Relaxed structures from a DFT study of interstitial H near the interface of SiO2 on the polar faces of 4H-SiC (model 3)

They can include metastable forms and reference structures, such as a clean host or a free molecule. Learned potentials proposed many of the starting structures, and made any amorphous part.

A periodic cell (C91H9O62Si119, charge -1), relaxed in r2SCAN:
281
Lattice="11.0972 0 0 -0.4268 11.089 0 -0.2774 0.1456 26.3739" pbc="T T T"
Si 9.824 1.323 0.107
C 7.997 0.758 0.557
C 10.166 3.118 0.62
C 4.131 4.488 0.608
C 3.283 7.474 0.587
C 0.055 0.045 0.695
C 5.029 1.529 0.704
C 7.152 3.736 0.651
C 6.329 6.704 0.749
C 5.512 9.636 0.665
C 1.964 2.187 0.752
C 1.171 5.223 0.76
C 9.299 5.963 0.808
C 0.331 8.174 0.799
C 8.529 8.975 0.809
C 2.408 10.416 0.795
Si 3.72 2.744 1.239
Si 6.769 1.986 1.275
Si 0.726 3.493 1.342
Si 8.861 4.227 1.319
Si 5.871 4.965 1.281
Si 2.878 5.736 1.266
Si 8.044 7.207 1.341
Si 5.027 7.941 1.284
Si 2.03 8.665 1.347
Si 7.196 10.203 1.325
Si 4.19 10.883 1.257
Si -0.1 6.455 1.367
Si 10.233 9.479 1.396
Si 1.595 0.545 1.589
H 9.75 1.275 2.309
C 6.749 2.016 3.189
C 3.733 2.761 3.17
C 0.755 3.492 3.241
C 8.859 4.227 3.223
C 5.873 4.976 3.182
C 2.895 5.729 3.182
C 8.024 7.213 3.232
C 5.02 7.938 3.191
C 2.047 8.671 3.248
C 7.186 10.16 3.224
C 4.176 10.885 3.187
C -0.09 6.457 3.256
C 10.181 9.434 3.287
C 1.62 0.548 3.397
C 9.736 1.286 3.399
Si 6.317 0.294 3.826
Si 5.453 3.248 3.803
Si 2.468 3.999 3.826
Si 7.586 5.472 3.829
Si 4.597 6.213 3.82
Si 6.736 8.435 3.835
Si 3.752 9.169 3.845
Si 3.35 1.044 3.87
Si 0.341 1.796 3.945
Si 8.431 2.521 3.878
Si 10.571 4.731 3.858
Si 1.619 6.947 3.861
Si 9.734 7.701 3.872
Si 0.773 9.894 3.932
Si 8.882 10.636 3.906
C 6.312 0.293 5.738
C 5.452 3.255 5.717
C 2.471 4.002 5.738
C 7.586 5.477 5.736
C 4.598 6.215 5.726
C 6.729 8.429 5.741
C 3.339 1.043 5.769
C 0.342 1.79 5.821
C 8.436 2.52 5.772
C 10.579 4.737 5.763
C 1.62 6.952 5.763
C 9.729 7.695 5.772
C 3.748 9.172 5.752
C 0.77 9.903 5.819
C 8.874 10.638 5.796
Si 5.875 4.982 6.344
Si 1.626 0.551 6.413
Si 9.722 1.284 6.395
Si 6.727 2.021 6.357
Si 3.751 2.772 6.363
Si 0.77 3.517 6.396
Si 8.869 4.248 6.368
Si 2.898 5.722 6.371
Si -0.087 6.465 6.386
Si 8.015 7.202 6.364
Si 5.023 7.936 6.364
Si 2.05 8.671 6.404
Si 10.153 9.412 6.418
Si 7.161 10.146 6.376
Si 4.182 10.893 6.375
C 6.723 2.018 8.245
C 5.87 4.986 8.239
C 1.615 0.553 8.311
C 9.723 1.282 8.275
C 3.74 2.772 8.254
C 0.769 3.518 8.289
C 8.878 4.253 8.253
C 2.89 5.726 8.27
C -0.082 6.477 8.285
C 8.021 7.205 8.256
C 5.017 7.934 8.262
C 2.043 8.675 8.302
C 10.154 9.419 8.314
C 7.16 10.141 8.269
C 4.169 10.891 8.268
Si 7.161 3.754 8.841
Si 10.997 0.058 8.938
Si 8.013 0.783 8.87
Si 5.008 1.536 8.876
Si 2.048 2.284 8.924
Si 10.153 3.006 8.884
Si 4.159 4.49 8.889
Si 1.188 5.243 8.918
Si 9.306 5.983 8.887
Si 6.314 6.713 8.869
Si 3.314 7.44 8.923
Si 0.338 8.197 8.95
Si 8.449 8.917 8.924
Si 5.449 9.658 8.888
Si 2.466 10.402 8.921
C 8.005 0.773 10.745
C 7.164 3.758 10.708
C 4.996 1.537 10.765
C 2.048 2.292 10.837
C 10.152 2.997 10.767
C 4.149 4.492 10.788
C 1.179 5.247 10.822
C 9.321 5.988 10.777
C 6.321 6.718 10.754
C 3.303 7.436 10.839
C 8.458 8.908 10.843
C 5.445 9.653 10.777
C 2.458 10.409 10.82
C -0.111 0.068 10.852
C 0.341 8.213 10.875
Si 6.724 2.025 11.291
Si 8.882 4.251 11.319
Si 5.877 4.989 11.314
Si 1.609 0.563 11.447
Si 9.669 1.296 11.434
Si 0.743 3.521 11.42
Si 8.026 7.163 11.444
Si 5.026 7.924 11.396
Si 7.156 10.141 11.394
Si 4.173 10.894 11.397
Si 3.763 2.783 11.474
Si 2.875 5.707 11.48
Si -0.083 6.483 11.472
Si 2.053 8.701 11.499
Si 10.152 9.441 11.522
C 6.717 2.007 13.103
C 8.906 4.263 13.143
C 5.857 4.996 13.133
C 1.607 0.598 13.332
C 0.711 3.528 13.303
C 5.03 7.893 13.273
C 7.141 10.119 13.27
C 4.19 10.893 13.282
C 9.614 1.308 13.362
C 2.866 5.687 13.445
C -0.061 6.496 13.395
C 8.028 7.119 13.376
C 2.082 8.732 13.438
C 3.793 2.791 13.46
C 10.155 9.468 13.489
Si 6.322 0.342 13.776
Si 3.361 1.033 13.927
Si 0.24 1.805 13.851
Si 8.285 2.663 13.87
Si 5.649 3.31 13.901
Si 10.514 4.769 13.896
Si 7.537 5.275 13.893
Si 4.633 6.152 13.868
Si 6.741 8.363 13.855
Si 1.652 7.006 14.045
Si 9.717 7.692 14.027
Si 3.856 9.172 13.972
Si 8.778 10.67 14.006
Si 2.389 3.925 14.052
Si 0.805 10.002 14.075
C 7.165 3.739 15.12
O 6.434 0.557 15.393
O 0.087 1.879 15.465
O 10.208 4.837 15.527
O 4.85 5.965 15.48
H 9.703 7.66 15.511
O 6.703 8.266 15.482
O 3.42 0.85 15.552
O 4.225 9.159 15.607
O 8.454 10.689 15.642
O 2.048 3.65 15.689
O 1.771 7.21 15.683
O 1.004 10.254 15.723
H 7.171 3.733 16.206
Si 1.009 2.661 16.532
Si 5.548 8.763 16.505
Si 7.104 11.121 16.456
Si 2.391 0.176 16.602
Si 10.506 4.895 17.114
Si 4.706 6.065 17.075
Si 1.861 6.767 17.238
O 1.7 1.457 17.345
O 6.302 9.967 17.291
O 7.902 1.242 17.437
O -0.003 3.441 17.525
O 0.588 5.88 17.509
O 3.173 5.88 17.496
O 5.203 7.551 17.518
O 5.51 4.874 17.781
O 2.708 10.528 17.816
O 9.314 5.514 18.024
O 1.829 7.863 18.424
Si 7.606 1.704 18.939
O 7.037 3.215 18.998
Si 5.715 4.121 19.195
O 10.516 7.646 19.445
Si 2.574 10.547 19.431
Si 9.619 6.275 19.457
O 6.518 0.712 19.635
O 4.452 3.191 19.602
O 9.018 1.653 19.727
Si 0.921 8.213 19.737
O 3.849 9.668 19.923
O 1.164 9.825 19.859
O 3.022 0.969 20.031
O 8.168 6.686 20.016
O 5.955 5.248 20.323
O 10.408 5.159 20.341
O 5.882 7.904 20.491
Si 3.813 2.203 20.734
Si 6.755 6.576 20.785
Si 4.803 8.983 21.039
O 1.394 7.597 21.168
Si 6.274 0.66 21.255
Si 9.075 1.68 21.343
O 4.984 1.546 21.634
O 2.884 3.073 21.72
O 5.638 10.209 21.716
O 9.581 3.114 21.845
Si 10.373 4.514 21.826
O 10.029 0.497 21.88
O 7.561 1.414 21.865
O 3.831 8.183 22.042
O 2.902 5.713 22.076
Si 2.519 7.278 22.297
O 7.055 6.4 22.365
O 0.727 4.292 22.462
Si 2.33 4.296 22.62
O 9.574 5.574 22.724
O 9.108 9.271 23.204
Si 9.463 10.858 23.316
Si 8.193 5.968 23.425
O 2.046 7.552 23.855
O 8.508 0.212 24.004
O -0.224 11.114 24.069
O 2.724 4.19 24.197
O 7.754 4.823 24.428
O 8.507 7.17 24.421
Si 8.141 8.721 24.408
O 7.201 2.402 24.546
O 6.527 8.823 24.456
O 5.274 4.055 24.618
O 6.07 0.147 24.682
O 3.978 9.051 24.67
O 4.115 6.371 24.762
Si 7.506 0.92 25.067
Si 3.937 4.79 25.119
Si 3.192 7.689 25.06
Si 6.773 3.801 25.167
Si 5.351 9.73 25.171
Si 0.805 0.407 25.519
O 1.383 1.979 25.701
O 1.752 10.563 25.728
O 8.669 9.353 25.793
H 4.752 1.652 25.98
H 10.018 3.71 25.993
H 0.841 5.351 26.035
H 6.086 6.861 26.027
H 9.046 6.119 26.093
H 0.039 8.336 26.075

A periodic cell (C91H9O62Si119, net moment 1 μB), relaxed in r2SCAN:
281
Lattice="11.0972 0 0 -0.4268 11.089 0 -0.2774 0.1456 26.3739" pbc="T T T"
C 4.122 4.499 0.591
C 3.27 7.488 0.576
C 0.038 0.052 0.728
C 8.029 0.791 0.651
C 5.023 1.527 0.676
C 1.956 2.186 0.738
C 10.128 3.018 0.706
C 7.134 3.77 0.657
C 1.153 5.224 0.731
C 6.31 6.712 0.745
C 5.503 9.647 0.656
C 9.296 5.969 0.779
C 0.331 8.175 0.779
C 8.51 8.984 0.801
C 2.413 10.412 0.828
Si 9.774 1.267 1.244
Si 3.713 2.754 1.22
Si 6.731 2.033 1.281
Si 0.724 3.5 1.32
Si 8.847 4.244 1.307
Si 5.848 4.984 1.289
Si 2.864 5.742 1.251
Si 8.028 7.206 1.329
Si 5.009 7.944 1.285
Si 7.171 10.182 1.342
Si 4.187 10.887 1.268
Si -0.107 6.458 1.355
Si 2.026 8.66 1.362
Si 10.227 9.448 1.394
Si 1.622 0.545 1.605
C 9.751 1.283 3.161
C 6.708 2.038 3.163
C 3.718 2.763 3.152
C 0.746 3.502 3.216
C 8.852 4.234 3.203
C 5.856 4.984 3.181
C 2.882 5.732 3.166
C -0.099 6.46 3.24
C 8.016 7.214 3.217
C 5.005 7.941 3.185
C 7.159 10.14 3.206
C 4.17 10.889 3.186
C 2.038 8.667 3.25
C 10.174 9.427 3.272
C 1.616 0.543 3.397
Si 6.314 0.303 3.833
Si 8.434 2.493 3.82
Si 5.43 3.261 3.804
Si 2.456 4.003 3.815
Si 10.561 4.736 3.848
Si 7.576 5.473 3.825
Si 4.581 6.217 3.819
Si 6.72 8.425 3.834
Si 3.742 9.171 3.849
Si 3.345 1.048 3.872
Si 0.316 1.795 3.891
Si 1.608 6.945 3.86
Si 9.724 7.698 3.868
Si 0.765 9.886 3.933
Si 8.867 10.664 3.857
H 8.029 0.806 4.556
C 6.294 0.293 5.743
C 8.438 2.519 5.74
C 5.44 3.257 5.709
C 2.461 4.001 5.723
C 10.572 4.74 5.745
C 7.577 5.476 5.725
C 4.586 6.217 5.719
C 6.72 8.426 5.732
C 3.739 9.172 5.747
C 3.328 1.045 5.762
C 0.321 1.788 5.775
C 1.611 6.95 5.755
C 9.72 7.693 5.761
C 0.762 9.9 5.809
C 8.874 10.643 5.767
Si 5.865 4.985 6.341
Si 1.61 0.553 6.397
Si 9.719 1.286 6.388
Si 6.718 2.027 6.354
Si 3.74 2.774 6.361
Si 0.757 3.514 6.378
Si 8.865 4.253 6.354
Si 2.887 5.72 6.368
Si -0.095 6.464 6.382
Si 8.007 7.2 6.361
Si 5.013 7.935 6.364
Si 2.041 8.668 6.403
Si 10.149 9.409 6.409
Si 7.155 10.143 6.373
Si 4.164 10.892 6.38
C 6.719 2.02 8.234
C 3.733 2.772 8.246
C 8.871 4.249 8.237
C 5.863 4.985 8.23
C 8.014 7.202 8.248
C 1.605 0.553 8.293
C 9.717 1.28 8.261
C 0.761 3.513 8.269
C 2.883 5.723 8.261
C -0.09 6.474 8.275
C 5.01 7.933 8.255
C 2.035 8.674 8.294
C 10.146 9.418 8.301
C 7.156 10.138 8.259
C 4.161 10.891 8.263
Si 7.155 3.754 8.836
Si 10.99 0.056 8.931
Si 8.008 0.782 8.863
Si 5.002 1.536 8.872
Si 2.04 2.282 8.916
Si 10.147 3.004 8.876
Si 4.153 4.489 8.885
Si 1.181 5.238 8.911
Si 9.299 5.98 8.881
Si 6.308 6.712 8.867
Si 3.307 7.437 8.92
Si 0.33 8.194 8.945
Si 8.443 8.914 8.921
Si 5.443 9.656 8.885
Si 2.456 10.401 8.916
C 8.001 0.77 10.736
C 7.16 3.755 10.7
C 6.316 6.715 10.746
C 10.982 0.065 10.843
C 4.992 1.535 10.756
C 2.043 2.289 10.826
C 10.147 2.994 10.755
C 4.144 4.49 10.78
C 1.174 5.242 10.812
C 9.316 5.984 10.768
C 3.297 7.433 10.832
C 8.454 8.905 10.835
C 5.44 9.65 10.77
C 2.453 10.406 10.811
C 0.335 8.21 10.867
Si 6.72 2.022 11.286
Si 8.878 4.247 11.313
Si 5.873 4.986 11.31
Si 1.605 0.56 11.442
Si 9.665 1.293 11.429
Si 0.738 3.516 11.414
Si 8.021 7.159 11.439
Si 5.021 7.919 11.393
Si 7.152 10.138 11.39
Si 4.169 10.891 11.393
Si 3.759 2.78 11.469
Si 2.87 5.703 11.476
Si -0.088 6.479 11.466
Si 2.048 8.697 11.494
Si 10.148 9.438 11.518
C 6.714 2.002 13.097
C 8.903 4.258 13.136
C 5.855 4.991 13.127
C 1.605 0.593 13.326
C 0.708 3.522 13.295
C 5.027 7.886 13.268
C 7.138 10.114 13.266
C 4.188 10.887 13.277
C 9.612 1.303 13.356
C 2.864 5.681 13.438
C -0.064 6.491 13.388
C 8.026 7.115 13.368
C 2.079 8.726 13.431
C 3.79 2.786 13.451
C 10.153 9.464 13.483
Si 6.321 0.337 13.776
Si 0.238 1.799 13.847
Si 3.36 1.029 13.921
Si 8.282 2.658 13.864
Si 5.646 3.305 13.895
Si 10.511 4.763 13.89
Si 7.535 5.27 13.887
Si 4.631 6.144 13.867
Si 6.738 8.357 13.85
Si 2.387 3.919 14.046
Si 1.65 7 14.039
Si 9.714 7.687 14.022
Si 3.853 9.166 13.968
Si 8.776 10.665 14.003
Si 0.806 9.997 14.072
C 7.162 3.733 15.114
O 6.441 0.557 15.393
O 3.423 0.851 15.545
O 0.091 1.87 15.461
O 10.207 4.826 15.521
O 4.851 5.944 15.479
H 9.7 7.654 15.505
O 6.7 8.256 15.477
O 4.221 9.149 15.602
O 8.454 10.681 15.639
O 2.049 3.642 15.681
O 1.777 7.2 15.676
O 1.014 10.247 15.719
H 7.168 3.727 16.199
Si 1.014 2.651 16.528
Si 5.543 8.749 16.5
Si 7.104 11.105 16.457
Si 2.401 0.171 16.598
Si 10.509 4.883 17.106
Si 4.707 6.046 17.076
Si 1.864 6.755 17.231
O 1.706 1.449 17.344
O 6.294 9.954 17.287
O 7.906 1.206 17.464
O 0.003 3.432 17.521
O 0.583 5.879 17.501
O 3.173 5.863 17.494
O 5.201 7.535 17.513
O 5.515 4.862 17.798
O 2.731 10.532 17.811
O 9.316 5.491 18.024
O 1.834 7.853 18.417
Si 7.604 1.668 18.961
O 7.044 3.181 19.013
Si 5.728 4.101 19.206
Si 9.63 6.266 19.444
O 10.511 7.646 19.423
Si 2.588 10.53 19.425
O 4.472 3.169 19.623
O 6.533 0.68 19.688
Si 0.914 8.218 19.714
O 9.002 1.606 19.778
O 1.162 9.83 19.832
O 3.84 9.614 19.917
O 8.182 6.671 20.017
O 3.071 0.936 20.062
O 5.98 5.217 20.345
O 10.432 5.165 20.343
O 5.887 7.872 20.505
Si 3.853 2.178 20.759
Si 6.774 6.552 20.789
Si 4.784 8.932 21.039
O 1.362 7.621 21.164
Si 6.284 0.599 21.301
Si 9.058 1.69 21.386
O 5.033 1.545 21.674
O 2.924 3.048 21.749
O 9.416 3.189 21.827
Si 10.362 4.493 21.811
O 5.586 10.158 21.755
O 10.134 0.659 21.995
O 7.611 1.232 21.982
O 3.82 8.123 22.043
O 2.796 5.696 22.086
Si 2.471 7.273 22.292
O 0.697 4.138 22.442
O 7.104 6.389 22.37
Si 2.299 4.251 22.62
O 9.649 5.576 22.755
O 8.74 9.636 23.243
Si 8.262 5.998 23.419
Si 9.504 11.056 23.434
O 2.013 7.597 23.851
O -0.124 11.015 24.102
O 2.711 4.187 24.202
O 8.669 7.277 24.3
Si 8.06 8.74 24.409
O 9.031 0.834 24.451
O 7.789 4.9 24.478
O 6.453 8.618 24.512
O 7.133 2.429 24.647
O 5.288 4.149 24.59
O 5.961 11.102 24.646
O 4.076 6.411 24.746
O 3.959 9.114 24.668
Si 3.165 7.736 25.04
Si 3.921 4.827 25.097
Si 7.591 0.993 25.172
Si 6.764 3.881 25.179
Si 5.383 9.675 25.175
Si 0.826 0.389 25.55
O 1.365 1.964 25.691
O 8.55 9.436 25.776
O 1.749 10.544 25.775
H 4.743 1.651 25.951
H 9.886 3.199 25.981
H 0.821 5.365 26.006
H 6.053 6.857 26.024
H 9.056 6.129 26.064
H 0.053 8.332 26.055

A periodic cell (C91H9O62Si119, charge -1), relaxed in r2SCAN:
281
Lattice="11.0972 0 0 -0.4268 11.089 0 -0.2774 0.1456 26.3739" pbc="T T T"
C 8.065 0.772 0.639
C 4.128 4.483 0.582
C 3.294 7.469 0.575
C 5.041 1.515 0.672
C 1.984 2.164 0.737
C 10.151 2.983 0.694
C 7.144 3.754 0.661
C 1.167 5.201 0.732
C 6.333 6.708 0.728
C 5.534 9.637 0.658
C -0.335 11.091 0.683
C 9.311 5.957 0.768
C 0.359 8.142 0.776
C 8.532 8.968 0.813
C 2.451 10.387 0.817
Si 9.834 1.207 1.187
Si 3.735 2.743 1.238
Si 6.754 2.006 1.287
Si 0.74 3.475 1.32
Si 8.871 4.226 1.296
Si 5.849 4.989 1.28
Si 2.877 5.723 1.256
Si 8.042 7.188 1.346
Si 5.034 7.933 1.288
Si 4.217 10.879 1.272
Si -0.095 6.43 1.362
Si 2.05 8.64 1.36
Si 10.259 9.415 1.387
Si 7.198 10.178 1.358
Si 1.656 0.519 1.592
C 9.91 1.102 3.075
C 6.675 1.977 3.138
C 5.808 5.03 3.137
C 3.732 2.772 3.16
C 0.755 3.48 3.216
C 8.898 4.29 3.154
C 2.873 5.728 3.169
C -0.09 6.44 3.245
C 8.008 7.209 3.227
C 5.014 7.954 3.186
C 2.055 8.653 3.248
C 7.184 10.157 3.23
C 4.188 10.882 3.189
H 9.135 1.824 3.322
C 10.207 9.376 3.267
C 1.663 0.516 3.387
Si 6.319 0.299 3.827
Si 5.503 3.305 3.834
Si 2.466 3.991 3.811
Si 10.566 4.716 3.839
Si 7.532 5.413 3.847
Si 4.57 6.229 3.8
Si 6.735 8.427 3.833
Si 3.752 9.174 3.845
Si 8.911 10.595 3.84
Si 3.378 1.058 3.865
Si 0.366 1.764 3.871
Si 1.607 6.935 3.857
Si 9.721 7.662 3.864
Si 0.786 9.869 3.926
Si 7.896 3.028 4.072
C 6.303 0.306 5.736
C 5.413 3.262 5.744
C 2.452 4.003 5.726
C 10.562 4.737 5.749
C 4.58 6.224 5.715
C 6.719 8.438 5.737
C 3.74 9.178 5.749
C 8.871 10.648 5.74
C 3.329 1.048 5.764
C 0.32 1.785 5.759
C 8.41 2.538 5.789
C 7.572 5.504 5.755
C 1.607 6.952 5.758
C 9.718 7.695 5.765
C 0.763 9.9 5.806
Si 9.706 1.292 6.347
Si 5.861 4.99 6.346
Si 1.61 0.553 6.387
Si 6.695 2.034 6.383
Si 3.725 2.778 6.371
Si 0.75 3.514 6.367
Si 8.852 4.272 6.389
Si 2.886 5.722 6.361
Si -0.1 6.463 6.377
Si 8.004 7.215 6.369
Si 5.013 7.939 6.358
Si 2.042 8.67 6.397
Si 10.144 9.416 6.396
Si 7.155 10.158 6.354
Si 4.173 10.9 6.371
C 9.711 1.285 8.246
C 5.855 4.993 8.244
C 1.6 0.556 8.292
C 6.705 2.021 8.261
C 3.72 2.773 8.263
C 0.754 3.514 8.27
C 8.868 4.263 8.266
C 2.878 5.726 8.264
C -0.094 6.478 8.278
C 8.012 7.216 8.263
C 5.007 7.938 8.258
C 2.033 8.677 8.295
C 10.142 9.424 8.297
C 7.155 10.148 8.254
C 4.159 10.895 8.264
Si 7.146 3.761 8.843
Si 10.983 0.063 8.919
Si 8.005 0.787 8.86
Si 4.99 1.539 8.88
Si 2.031 2.285 8.917
Si 10.141 3.006 8.872
Si 4.146 4.492 8.887
Si 1.175 5.241 8.906
Si 9.296 5.992 8.89
Si 6.305 6.719 8.869
Si 3.304 7.441 8.916
Si 0.326 8.2 8.938
Si 8.44 8.924 8.918
Si 5.442 9.662 8.878
Si 2.453 10.405 8.91
C 7.998 0.774 10.739
C 7.154 3.76 10.71
C 10.977 0.069 10.841
C 4.985 1.538 10.768
C 2.035 2.291 10.833
C 10.142 2.996 10.759
C 4.139 4.493 10.788
C 1.169 5.245 10.815
C 9.313 5.991 10.778
C 6.312 6.72 10.754
C 3.294 7.437 10.834
C 8.451 8.913 10.84
C 5.438 9.655 10.771
C 2.449 10.41 10.812
C 0.331 8.214 10.867
Si 6.715 2.026 11.287
Si 8.874 4.252 11.314
Si 5.867 4.991 11.313
Si 1.599 0.562 11.439
Si 9.662 1.296 11.427
Si 0.732 3.519 11.414
Si 8.018 7.167 11.44
Si 5.018 7.925 11.392
Si 7.149 10.144 11.389
Si 4.164 10.894 11.393
Si 3.751 2.784 11.47
Si 2.865 5.706 11.475
Si -0.091 6.484 11.466
Si 2.044 8.701 11.491
Si 10.144 9.443 11.514
C 6.71 2.005 13.101
C 8.901 4.262 13.14
C 5.851 4.995 13.132
C 1.601 0.595 13.328
C 0.704 3.525 13.3
C 5.022 7.89 13.272
C 7.133 10.118 13.269
C 4.183 10.889 13.281
C 9.608 1.306 13.359
C 2.86 5.684 13.443
C -0.067 6.495 13.392
C 8.022 7.119 13.373
C 2.075 8.729 13.435
C 3.785 2.789 13.457
C 10.149 9.468 13.485
Si 6.316 0.341 13.776
Si 0.234 1.801 13.846
Si 3.355 1.032 13.921
Si 8.279 2.661 13.865
Si 5.642 3.308 13.897
Si 10.509 4.767 13.89
Si 7.532 5.274 13.888
Si 4.627 6.148 13.868
Si 6.734 8.361 13.851
Si 2.383 3.922 14.048
Si 1.646 7.003 14.041
Si 9.711 7.692 14.022
Si 3.848 9.169 13.969
Si 8.772 10.668 14.002
Si 0.801 10 14.071
C 7.16 3.736 15.118
O 6.433 0.557 15.396
O 3.417 0.853 15.547
O 0.089 1.868 15.462
O 10.21 4.832 15.524
O 4.848 5.951 15.483
H 9.7 7.659 15.506
O 6.696 8.262 15.48
O 4.215 9.15 15.607
O 8.45 10.683 15.64
O 2.044 3.644 15.687
O 1.771 7.199 15.683
O 1.008 10.248 15.722
H 7.167 3.729 16.203
Si 1.009 2.65 16.528
Si 5.538 8.752 16.502
Si 7.099 11.107 16.456
Si 2.395 0.172 16.598
Si 10.511 4.883 17.108
Si 4.709 6.05 17.078
Si 1.865 6.753 17.235
O 1.701 1.449 17.348
O 6.29 9.957 17.29
O 7.902 1.208 17.463
O -0.004 3.428 17.523
O 0.591 5.869 17.514
O 3.176 5.865 17.5
O 5.201 7.539 17.517
O 5.519 4.866 17.8
O 2.726 10.531 17.81
O 9.319 5.497 18.024
O 1.835 7.851 18.422
Si 7.607 1.667 18.962
O 7.053 3.183 19.014
Si 5.736 4.103 19.207
Si 9.633 6.265 19.448
O 10.517 7.644 19.43
Si 2.592 10.526 19.424
O 4.481 3.166 19.621
O 6.53 0.684 19.686
Si 0.92 8.215 19.724
O 9.005 1.592 19.774
O 1.167 9.828 19.837
O 3.845 9.611 19.91
O 8.185 6.673 20.015
O 3.08 0.933 20.059
O 5.987 5.217 20.346
O 10.431 5.159 20.343
O 5.893 7.873 20.495
Si 3.859 2.177 20.758
Si 6.779 6.554 20.792
Si 4.788 8.929 21.035
O 1.367 7.621 21.172
Si 6.288 0.598 21.303
Si 9.071 1.669 21.384
O 5.038 1.545 21.675
O 2.923 3.045 21.736
O 5.588 10.156 21.747
O 9.433 3.168 21.817
Si 10.363 4.482 21.811
O 10.146 0.634 21.981
O 7.619 1.223 21.976
O 3.827 8.115 22.033
O 2.801 5.69 22.074
Si 2.481 7.266 22.3
O 0.701 4.138 22.436
O 7.107 6.395 22.369
Si 2.304 4.248 22.619
O 9.636 5.553 22.75
O 8.78 9.616 23.244
Si 8.257 5.99 23.426
Si 9.538 11.039 23.433
O 2.033 7.59 23.855
O -0.078 11.01 24.074
O 2.716 4.175 24.192
O 8.691 7.268 24.292
O 9.055 0.817 24.435
Si 8.085 8.732 24.414
O 7.766 4.9 24.475
O 6.478 8.615 24.49
O 7.174 2.421 24.637
O 5.286 4.104 24.589
O 5.982 11.094 24.637
O 4.088 6.384 24.731
O 3.994 9.086 24.665
Si 3.193 7.716 25.05
Si 3.929 4.802 25.102
Si 7.617 0.981 25.171
Si 6.766 3.859 25.19
Si 5.412 9.665 25.18
Si 0.885 0.355 25.531
O 1.407 1.935 25.681
O 8.559 9.427 25.78
O 1.809 10.513 25.752
H 4.741 1.644 25.947
H 9.913 3.17 25.969
H 0.83 5.345 26.007
H 6.086 6.871 26.008
H 9.073 6.148 26.055
H 0.082 8.294 26.052
